Computed values

Crystal & Symmetry & Functional & Result \\
\hline
Ti3Co5 & Cmmm & DFT (r2SCAN) & theoretical density 7.23 g cm⁻³; ΔE vs. competing phases 28 meV per atom; atomisation energy per atom 4.99 eV atom⁻¹; total density of states (TDOS) at E_F 0.45 per eV per atom \\
NaZn2InTe4 & I-42m & r2SCAN+rVV10 & theoretical density 4.99 g cm⁻³; ΔE vs. competing phases 59 meV per atom; atomisation energy per atom 2.72 eV atom⁻¹ \\
Ca4PdAu & C2/c & DFT (r2SCAN) & theoretical density 4.38 g cm⁻³; ΔE vs. competing phases 18 meV per atom; atomisation energy per atom 3.22 eV atom⁻¹; total density of states (TDOS) at E_F 0.53 per eV per atom \\
Ba5Y8Mn4O21 & I4/m & r2SCAN+U & theoretical density 5.86 g cm⁻³; ΔE vs. competing phases -1 meV per atom \\
Ca2Mo3O8 & P-1 & r2SCAN+U & theoretical density 4.72 g cm⁻³; ΔE vs. competing phases 46 meV per atom \\
Sr4ZrO6 & R-3c & DFT (r2SCAN) & theoretical density 5.15 g cm⁻³; ΔE vs. competing phases 66 meV per atom; atomisation energy per atom 5.91 eV atom⁻¹ \\
Sc5Pt4Hg & R-3m & DFT (r2SCAN) & theoretical density 10.89 g cm⁻³; ΔE vs. competing phases 27 meV per atom; atomisation energy per atom 5.46 eV atom⁻¹; total density of states (TDOS) at E_F 0.59 per eV per atom \\
Be2SnGeP4 & I-4 & DFT (r2SCAN) & theoretical density 3.70 g cm⁻³; ΔE vs. competing phases 14 meV per atom; atomisation energy per atom 3.84 eV atom⁻¹ \\
Ta2S3 & P2_1/m & r2SCAN+rVV10 & theoretical density 8.67 g cm⁻³; ΔE vs. competing phases 59 meV per atom; atomisation energy per atom 6.36 eV atom⁻¹; total density of states (TDOS) at E_F 0.45 per eV per atom \\
ZnBeTe2 & I-42d & r2SCAN+rVV10 & theoretical density 5.46 g cm⁻³; ΔE vs. competing phases 6 meV per atom; atomisation energy per atom 3.14 eV atom⁻¹ \\
TlNi2SbO6 & R3 & r2SCAN+U & theoretical density 7.83 g cm⁻³; ΔE vs. competing phases 10 meV per atom \\
K2Ce2S5 & Cmce & r2SCAN+rVV10 & theoretical density 3.83 g cm⁻³; ΔE vs. competing phases 41 meV per atom; atomisation energy per atom 4.78 eV atom⁻¹ \\